First-principles data

m-hafnium dioxide, Se at the O position, 3-coordinate O site, mean O–Hf bond length 2.08 Å, spin-only moments 0 μB (charge +4) and 1 μB (charge +3), charge +4 in a higher-lying local minimum | r²SCAN + one-dimensional multiphonon theory with HSE06 coupling (remark: it has rearranged away from the named sites; one charge is never the lowest (negative U); other routes probably dominate; such values missed their lab check badly, and real capture can be far faster) | direct MPE electron capture cross section at 300 K (initial charge +4) 1.6e-22 cm²